Simulation summary

single W atom adsorbed on Cu(110) by RPBE (remark: the same calculation in r2SCAN+rVV10 missed its lab check on barriers; the adatom is metastable, as it's lower once it enters or rearranges the surface; functionals disagree on its spin) → E_a for hopping along the fast-diffusion direction 0.065 eV, hopping diffusion barrier along the second easiest direction 1.617 eV, activation barrier for atomic exchange between the adatom and the surface layer 0.065 eV
single Ru adatom on the Mo(110) surface alloy with 25 at.% Al in the outermost layer by PBEsol (remark: not checked against measurements; the added element's arrangement is assumed) → E_a for hopping along the fast-diffusion direction 1.014 eV